First-principles data

According to r2SCAN meta-GGA, Co4Al3 (I4/mmm) has a net magnetic moment μ of 0.82 μ_B/atom.
At the HSE06 hybrid DFT level, ZnCoSe2 (P-4m2, no. 115) (remark: not the ground state) shows a net magnetic moment μ of 0.75 μ_B/atom.
At the DFT-LDA level, CoNi4 (I4/mmm, no. 139) shows a net magnetic moment μ of 0.78 μ_B/atom.
At the HSE06 hybrid DFT level, anti-ThCr2Si2-type Gd2BiO2 (under +1.5% shear between [001] and [100]) shows a net magnetic moment μ of 2.80 μ_B/atom.